DFT results

Rh2In3 [P-3m1], at a pressure of 16 GPa | r²SCAN | lattice parameter a 4.335 Å | cell length c 5.342 Å | calculated density 10.51 g/cc | average nearest-neighbor distance 2.632 Å | shortest Rh–neighbor distance in the first coordination shell 2.631 Å | maximum first-shell Rh–neighbour separation r_max 2.981 Å
Ca4MgSe5 [R-3m] | HSE | lattice parameter a 4.134 Å | cell length c 50.67 Å | calculated density 3.849 g/cc | average nearest-neighbor distance 2.909 Å
BaSrMgAs2 [Cmc21], at a pressure of 0.5 GPa | r²SCAN | lattice parameter a 4.530 Å | lattice parameter b 17.51 Å | cell length c 7.615 Å | calculated density 4.388 g/cc | average nearest-neighbor distance 2.891 Å | shortest Sr–neighbor distance in the first coordination shell 3.058 Å
SnO [P213] | r²SCAN | lattice parameter a 5.258 Å | calculated density 6.154 g/cc | average nearest-neighbor distance 2.150 Å [experimental value: SnO (P4/nmm): density = 6.45 g/cm³ (given as specific gravity)]
GaAsO4 [I41/amd] | r²SCAN | lattice parameter a 6.312 Å | cell length c 6.232 Å | calculated density 5.580 g/cc | average nearest-neighbor distance 1.733 Å | average nearest-neighbor distance around Ga (CN = 4) 1.960 Å [experimental value: GaAsO4 (hexagonal, P3121): density = 4.2 g/cm³ (calculated from X-ray cell)]
Ga2AlN3 [I-4m2], biaxially strained by -0.75% in the (110) plane | r²SCAN | lattice parameter a 3.157 Å | cell length c 13.25 Å | calculated density 5.242 g/cc | average nearest-neighbor distance 1.916 Å | shortest Al–neighbor distance in the first coordination shell 1.890 Å | maximum first-shell Al–neighbour separation r_max 1.890 Å
CsCu2BiCl6 [R-3], -3% uniaxial strain along [0001] | r²SCAN | lattice parameter a 6.960 Å | cell length c 23.66 Å | calculated density 3.421 g/cc | average nearest-neighbor distance 2.396 Å | shortest Cu–neighbor distance in the first coordination shell 2.220 Å | maximum first-shell Cu–neighbour separation r_max 2.220 Å
MgZrZn2 [P4/mmm] | r²SCAN | lattice parameter a 3.135 Å | cell length c 7.197 Å | calculated density 5.782 g/cc | average nearest-neighbor distance 2.830 Å
FeAuF6 [R-3] | HSE | lattice parameter a 5.390 Å | cell length c 13.91 Å | calculated density 5.220 g/cc | average nearest-neighbor distance 1.944 Å | shortest Fe–neighbor distance in the first coordination shell 1.923 Å | maximum first-shell Fe–neighbour separation r_max 1.923 Å
CaRhSiN [P4/nmm] | r²SCAN | lattice parameter a 3.887 Å | cell length c 8.273 Å | calculated density 4.916 g/cc | average nearest-neighbor distance 2.005 Å
InSe [C2/m], -4.5% uniaxial strain parallel to [001] | HSE06+D3 | lattice parameter a 11.62 Å | lattice parameter b 4.104 Å | cell length c 4.875 Å | calculated density 5.883 g/cc | average nearest-neighbor distance 2.669 Å | shortest Se–neighbor distance in the first coordination shell 2.669 Å [experimental value: unstrained InSe (rhombohedral, R3m): density = 5.59 g/cm³]
BaCaIr2Ge6 [Amm2], at a pressure of 9 GPa | r²SCAN | lattice parameter a 6.191 Å | lattice parameter b 6.164 Å | cell length c 9.874 Å | calculated density 8.793 g/cc | average nearest-neighbor distance 2.558 Å | shortest Ca–neighbor distance in the first coordination shell 3.202 Å
Ag2CuAl3 [Pm] | r²SCAN | lattice parameter a 4.864 Å | lattice parameter b 2.917 Å | cell length c 6.533 Å | calculated density 6.452 g/cc | average nearest-neighbor distance 2.636 Å | lattice angle β of the conventional cell 90.21 °
Ge2TeSe4S2 [C2], -1% uniaxial strain parallel to [010] | r2SCAN+rVV10 | lattice parameter a 6.333 Å | lattice parameter b 10.90 Å | cell length c 6.232 Å | calculated density 5.042 g/cc | average nearest-neighbor distance 2.507 Å | shortest Se–neighbor distance in the first coordination shell 2.549 Å
SrLa2AlO [P4/mmm] | r²SCAN | lattice parameter a 5.064 Å | cell length c 5.081 Å | calculated density 5.204 g/cc | average nearest-neighbor distance 2.744 Å
AlBN2 [Pmn21], at a pressure of 4 GPa | r²SCAN | lattice parameter a 2.814 Å | lattice parameter b 5.002 Å | cell length c 4.489 Å | calculated density 3.459 g/cc | average nearest-neighbor distance 1.630 Å | shortest N–neighbor distance in the first coordination shell 1.542 Å